Formula	Symmetry	Case	lab value	Method	Result
K2Pd3Te4	Fddd	-	-	HSE06 hybrid DFT	calculated minimum direct band gap 1.11 eV; calculated band gap including spin-orbit coupling 0.93 eV; density ρ 5.43 g/cm3; formation energy ΔE_cp relative to the most competing phases -35 meV per atom
A7 P	R-3m	-	P (white, I-43m): shear modulus 1.77 GPa, Young's modulus 4.61 GPa	r2SCAN+rVV10	modulus of rigidity (G) 69 GPa; modulus of elasticity in tension 155 GPa
Ca1 Sn1 Te2	P4/nmm	-	-	HSE06, on the structure from r2SCAN+rVV10	ε_∞ (HSE06) 18.24
CoGaGe	F-43m	(110) surface, no spin	-	r2SCAN meta-GGA	workfunction 4.70 eV